First-principles data

crystal	space group	case	functional	remark	result	measured
TiMoSe₂Te₂	P3m1	neutral Te vacancy (next to 3 Ti), calculated in a cell of 24 atoms	PBE+D3(BJ)	-	N(E) within ~0.4 eV of EF 0.339 states/eV per atom	-
B2 YAu	Pm-3m	(1 1 0) surface plane, 7.6 Å thick layer	revPBE	-	N(E) within ~0.2 eV of EF 0.842 states/eV per atom	-
In₄GaSc₃N₈	P3m1	neutral N vacancy (site 7 of 8), relative to the pure elements, supercell of 48 atoms	rev-vdW-DF2	doubtful: it includes the strain energy of another functional's geometry	defect formation enthalpy ΔHf 4.49 eV	-
WMoS₃Te	P3m1	Bi atom occupying a Te lattice site, 1 out of 4	vdW-DF	doubtful: it includes the strain energy of another functional's geometry	energy of substitution 1.10 eV	-
FeNiCu	P3m1	-	SevenNet-l3i5 (machine-learned potential)	-	mean atomic volume 10.9 Å3/atom	-
ReWS4	Pm	-	LDA	doubtful: it includes the strain energy of another functional's geometry	formation energy from the elements -0.74 eV/atom	-
zinc blende indium phosphide	-	(1 1 0) surface plane, 6.3 Å thick layer	PBE	-	calculated VBM–CBM gap 0.71 eV	bulk InP (sphalerite, F-43m): band gap = 1.3 eV
lithium hydride	Fm-3m	-	r²SCAN	-	hole effective mass mh* harmonically averaged over directions 0.473 m_e; highest zone-center phonon frequency of the computed cell 1075 cm⁻¹	-